According to r²SCAN, a chemically disordered alloy of Cu2Zn0.5Mg0.5SiS4 (Pmn21) has an E_f of -0.76 eV atom⁻¹.